DFT results

| formula | space group | system | method | change in net spin moment caused by a single vacancy [μ_B] |
|---|---|---|---|---|
| WNiSrBaO6 | F-43m, no. 216 | V_O^{0} center | r2SCAN+U | 2 |
| Cd2GeSe4 | I-4, no. 82 | V_Se^{0} center | r2SCAN+rVV10 | 0.00 |